Formula & Symmetry & System & Functional & Remark & Result \\
\hline
HfCSi₂O₈ & #143 & - & DFT-PBEsol & - & volume per atom 15.1 Å³/atom \\
ordered Ta₀.₅Nb₀.₅W₀.₅Mo₀.₅ & #216 & - & PET-OMat-S (machine-learned potential) & - & volume per atom 17.0 Å³/atom \\
TaPd₆Sb & #123 & - & DFT (r2SCAN) & - & volume per atom 15.8 Å³/atom \\
Fe₂Ru₉Cu & #123 & - & PET-OMat-S (machine-learned potential) & - & volume per atom 13.2 Å³/atom \\
Ta₃W₂Mo₃ & #44 & - & PET-OMat-S (machine-learned potential) & - & formation energy per atom -0.09 eV per atom \\
CuAsSe₄ & #15 & - & hybrid DFT (HSE06) & doubtful: it includes the strain energy of another functional's geometry & formation energy per atom 0.07 eV per atom \\
Y2Si2Se7 & C2/m & - & MGGAC & - & hole effective mass (harmonic mean over directions) 0.709 m_e \\
SbGaS₂Se & #8 & - & DFT-PBEsol & - & lowest zone-center optical phonon frequency (negative if imaginary) 47.21 cm^-1 \\
ordered Ti₀.₇₅Hf₀.₂₅C & #65 & -3% biaxial strain in (001), no Poisson relaxation & optB88-vdW & - & average DOS within approximately ±0.2 eV of the Fermi level 0.145 states/eV per atom \\
Ba₂MnB₂O₆ & #12 & in the ferromagnetic phase & DFT (r2SCAN) & - & net spin moment 0.45 μ_B/atom \\
Co₂AuSn & #123 & -1% (100) biaxial strain & DFT-PBEsol & - & volume per atom 13.9 Å³/atom \\
RhCo₂Cu₂Al & #44 & - & DFT (r2SCAN) & - & net spin moment 0.68 μ_B/atom \\
NiLu2S4 & Fd-3m & - & DFT-PBEsol & not the ground state & net spin moment 0.25 μ_B/atom \\
Ta₂MoAl₈Ni & #156 & - & DFT (r2SCAN) & - & average DOS within approximately ±0.4 eV of the Fermi level 0.292 states/eV per atom \\
AlBPSb & #6 & -1% (001) biaxial strain & DFT (r2SCAN) & - & computed E_gap 0.00 eV \\
Zr₃Pd₃Al₂Ga & #38 & 33% unlike-species pairs, Amm2 ordering & DFT (r2SCAN) & - & a 3.549 Å; lattice parameter b 12.37 Å; cell parameter along the c axis 7.216 Å; ρ_calc 7.511 g/cm^3; average nearest-neighbour interatomic distance 2.677 Å \\